Formula, Space group, Functional, Result
monoclinic RuTe8Cl2, C2/c, r2SCAN+rVV10, average atomic basin volume of ruthenium from Bader analysis 17.8 Å^3; average atomic basin volume of tellurium from Bader analysis 31.1 Å^3; average atomic basin volume of chlorine from Bader analysis 29.1 Å^3
cubic Hf6TaSn, Pm-3, DFT-r2SCAN, average atomic basin volume of hafnium from Bader analysis 19.2 Å^3; average atomic basin volume of tantalum from Bader analysis 27.9 Å^3; average atomic basin volume of tin from Bader analysis 29.1 Å^3
orthorhombic Sr2CuIn3, Fmmm, DFT-r2SCAN, average atomic basin volume of strontium from Bader analysis 20.7 Å^3; average atomic basin volume of copper from Bader analysis 24.9 Å^3; average atomic basin volume of indium from Bader analysis 34.7 Å^3
cubic CuTi4Se8, F-43m, DFT-r2SCAN, average atomic basin volume of copper from Bader analysis 14.6 Å^3; average atomic basin volume of titanium from Bader analysis 9.8 Å^3; average atomic basin volume of selenium from Bader analysis 28.6 Å^3